Simulation summary

| Formula | Symmetry | Method | Remark | Enthalpy of formation [eV/atom] |
|---|---|---|---|---|
| hexagonal LaAuAl intermetallic | P-6m2, no. 187 | rSCAN | - | -0.79 |
| rhombohedral Cd6MgSe5Te2 | R3m, no. 160 | HSE06 | - | -0.77 |
| monoclinic MgCd2Zn6 intermetallic | C2/m, no. 12 | SevenNet-0 (machine-learned potential) | - | 0.02 |
| Hf4MgN2Se | P-6m2 | r²SCAN | - | -1.24 |
| Ge4SSe2Te | R3m | HSE06 | - | -0.12 |
| cubic osmium cobalt germanide (Os2CoGe) | F-43m, no. 216 | RPA@PBEsol | doubtful: it includes the strain energy of another functional's geometry | 0.47 |
| rhombohedral hafnium zirconium vanadium selenide (HfZrVSe6) | R3, no. 146 | rev-vdW-DF2 | - | -1.09 |
| monoclinic barium tin oxide (BaSn2O3) | C2/c, no. 15 | mBEEF | doubtful: it includes the strain energy of another functional's geometry | -2.01 |